Computed values

crystal & symmetry & case & theory & remark & result \\
\hline
BaCu2Ga & R-3m & - & r2SCAN+rVV10 & - & net spin moment 0.00 Bohr magnetons per atom \\
Bi17In6O36Sc & P1 & - & r2SCANh & - & net spin moment 0.00 Bohr magnetons per atom \\
AgNbO3 & Cmcm & face: (1 3 1) & r2SCAN+rVV10, with faces that a learned potential relaxed and DFT didn't & - & E_form of a 5 nm particle from MLFF-relaxed slabs not re-relaxed in DFT -2.010 eV atom⁻¹ \\
Nb3Sc2Si3 & Amm2 & - & r²SCAN & - & average energy of a set of vacancies 2.64 eV \\
NiVTe2 & P-3m1 & (0001) surface, slab: large & r²SCAN & - & meta-GGA (r2SCAN) adsorption energy for *H -0.36 eV \\
As7Bi24PtS48 & P1 & - & HSE06 & - & calculated smallest valence-to-conduction band separation at the same k-point 1.51 eV \\
Ge2Se6Si & I-42d & (114) slab & r2SCAN+rVV10 & - & surface formation energy 0.66 J/m2 \\
HgK2O2 & I4/mmm & (110) slab & r²SCAN & - & surface formation energy 0.23 J/m2 \\
Nb2RuB2 & P4/mnc & interstitial O & r²SCAN & in a cell of 20 atoms & binding energy of an extra oxygen atom to the host lattice 1.40 eV; volume change on inserting one O atom 5.6 Å3 \\
MgSiAsP & I212121 & - & an optimally tuned hybrid with spin-orbit coupling & - & calculated VBM–CBM gap 2.11 eV \\
Gd12Ta3AsO28 & C2/m & - & r²SCAN & - & heat of formation -3.48 eV atom⁻¹ \\
Mo2O6Ta & P42/mnm & - & r²SCAN & - & elongation of the Wulff shape 1.2; Wulff shape flatness 1; percentage area of the main crystallographic form in the equilibrium habit 39 %; ⟨γ⟩_Wulff 1.39 J/m2; E_form (5 nm NP) -2.247 eV atom⁻¹; degree of sphericity of the equilibrium crystal habit 0.93 \\